First-principles data

With PBEsol, we obtain for a neutral tantalum interstitial in TaRuSb in F-43m (24-atom cell) (remark: doubtful: the moment doesn't fit the electron count, so bands are partly filled on this k-mesh) a net magnetic moment of the simulation cell (spin only) of 1.221 μB and a max. atomic spin moment ms of 0.439 μB.
Calculations on the (11-20) surface plane of In2BPSb2 in P3m1 (6.3 Å film) with PBE+D3(BJ) yield a DOS within ~0.2 eV of EF of 0.252 states/eV per atom.
With PBE, we obtain for the (100) surface plane of In3P2Sb in Imm2 (8.6 Å film) a CBM depth below vacuum of 3.9 eV.
Calculations on a neutral oxygen interstitial in monoclinic cesium dihydrogen phosphate in P2_1/m (32-atom cell) with r2SCAN (remark: doubtful: the cell's symmetry or starting geometry may have kept it from a lower structure) yield a maximum displacement of a host atom from its unrelaxed position of 0.253 angstrom.